First-principles data

Within r²SCAN+rVV10, a gain peak (mostly the antisymmetric Si-O stretch of O bonded to two Si) in the infrared difference spectrum (after less before, reacting groups only, field normal to the surface, 20 cm-1 line width) of the step O-H* + SiMe3(NC4H8) → O-SiMe2(NC4H8)* + CH4 on α-cristobalite SiO2(101) with 4.9 single silanols per nm² (1.6 nm² cell) (remark: such values missed their lab check in r2SCAN+rVV10; the product may have lower forms) is found to have a harmonic wavenumber of 1120 cm-1.